DFT results

PBEsol gives a tetragonal IrO$_2$(100) slab (space group P4$_2$/mnm, No. 136) (6.7 Å film) a density of states within about 0.2 eV of the Fermi energy of 0.781 states/eV per atom. PBE predicts that a tetragonal CaNi$_2$As$_2$(100) slab (space group I4/mmm, No. 139) (4.1 Å film) has a density of states within about 0.2 eV of the Fermi energy of 0.554 states/eV per atom. PBEsol gives a rhombohedral ordered Zr$_{0.5}$Ti$_{0.5}$N(11-20) slab (space group R-3m, No. 166) (4.7 Å film) a density of states within about 0.2 eV of the Fermi energy of 0.534 states/eV per atom. LDA gives a monoclinic ordered NiGe$_{0.5}$Si$_{0.5}$(001) slab (space group P2$_1$/m, No. 11) (11.3 Å film) a density of states within about 0.2 eV of the Fermi energy of 0.439 states/eV per atom. PBE predicts that RuCo3Al4 (space group P4/mmm) has a density of states within about 0.2 eV of the Fermi energy of 0.378 states/eV per atom. r2SCAN gives a monoclinic Hf$_5$ZrN$_6$(100) slab (space group C2/m, No. 12) (4.8 Å film) a density of states within about 0.2 eV of the Fermi energy of 0.644 states/eV per atom. LDA predicts that a thin (10-10)-oriented layer of SnCu (about 11 Å thick, with Bi for the outermost Sn) (remark: doubtful) has a density of states within about 0.2 eV of the Fermi energy of 0.401 states/eV per atom. PBE gives a thin (110)-oriented layer of Mo (about 9 Å thick) a density of states within about 0.2 eV of the Fermi energy of 0.931 states/eV per atom.